crystal & symmetry & theory & r2SCAN-calculated gap in the absence of spin-orbit effects [eV] \\
\hline
CsYSnI6 & P312 & DFT (r2SCAN) & 2.98 \\
majindeite (Mg$_2$Mo$_3$O$_8$) & - & DFT (r2SCAN) & 1.99 \\
Ba$_2$NF & Fd$\bar{3}$m & DFT (r2SCAN) & 1.02 \\
Sr$_5$Ga$_2$As$_6$ & Pbam & DFT (r2SCAN) & 0.23 \\